Task: estimate the r2SCAN result for an ordered alloy formed by replacing 1 out of every 8 Ga atoms with Sc in gallium arsenide in F$\bar{4}$3m (neutral Ga$_{7}$ScAs$_{8}$ supercell, space group F$\bar{4}$3m, uniaxial tension along [111], all other stress components relaxed).
Answer: separation of the gallium–arsenic neighbours most extended by the load at 12.5% applied tensile strain 2.832 Å, separation of the gallium–arsenic neighbours most extended by the load at 14.1% applied tensile strain 2.934 Å, separation of the gallium–arsenic neighbours most extended by the load at 15% applied tensile strain 3.005 Å, separation of the gallium–arsenic neighbours most extended by the load at 15.6% applied tensile strain 3.047 Å, separation of the gallium–arsenic neighbours most extended by the load at 16.2% applied tensile strain 3.115 Å and separation of the gallium–arsenic neighbours most extended by the load at 17.5% applied tensile strain 3.308 Å